Calculated properties

Be2HgTe4Zn (11-20) surface (space group P3m1), 8.3 Å thick film; PET-MAD-S 1.6 (machine-learned potential); surface formation energy 0.20 J m-2
AlFe4Hf4In3Ir2Rh2 (space group Fmm2); rev-vdW-DF2; density of electronic states g(E) within roughly 0.4 eV on either side of the Fermi level 0.399 states/eV per atom
Ge4HfPd2Zr (space group P4mm); SevenNet-0 (machine-learned potential); mean atomic volume 17.5 A^3/atom
BiInMgSn, (110)-cut slab, ca. 7 Å thick, in the ordered crystal's own setting; DFT (r2SCAN); density of electronic states g(E) within roughly 0.2 eV on either side of the Fermi level 0.532 states/eV per atom
Ga5IrZr (space group P4/mmm), Ge(Ga) defect (12-fold site), 1 of 20 replaced; DFT (r2SCAN); substitutional energy 0.64 eV
ZrBi (space group P4/nmm), (100) surface, 11.9 Å film; rMS-RPBEl; electron work function 3.76 eV
Cd2Pb2Se5Sn (11-20) surface (space group R-3m), 8.4 Å thick film; hybrid DFT (HSE06); calculated lowest direct bandgap 1.481 eV
Rh5NiAl4 (space group P4/mmm), (110) surface, 6.3 Å film; DFT-PBEsol; surface formation energy 2.20 J m-2